Within PBEsol, tetragonal La2PtAg intermetallic (P4/mmm, tetragonal) (remark: without LO-TO splitting) is found to have a highest Γ-point phonon frequency of 121 cm^-1. tetragonal MgZr2Rh intermetallic (P4mm, tetragonal) (uniaxial [110] strain of +1.5%) was studied in LAK, where its N(E) within ~0.2 eV of E_F equals 0.442 states/eV per atom and its mean magnitude of the group velocity on the Fermi surface equals 4.279 10⁵ m/s. trigonal Zn2OCl2 (P-3m1, trigonal) was studied in SevenNet-0+D3(BJ) (machine-learned potential), where its volume per atom equals 16.1 A^3/atom. Within PBEsol, orthorhombic CdZn2S2Se (Imm2, orthorhombic) is found to have a theoretical band gap of 1.18 eV.